Calculations on Ti4RuIrSi4 (C2/m) with hybrid DFT (HSE06) yield an electronic density of states near the Fermi level (within about 0.4 eV) of 0.539 states/eV per atom, a shear modulus (VRH average) of 101.6 GPa, a polycrystalline Young's modulus (Hill) of 259.8 GPa, a highest zone-center phonon frequency of the computed cell of 517.2 cm⁻¹, an E_mix (ref. Ti2IrSi2 and Ti2RuSi2, both Immm) of 0.855 meV/atom and a Poisson's ratio from the Hill-averaged bulk and shear moduli of 0.279.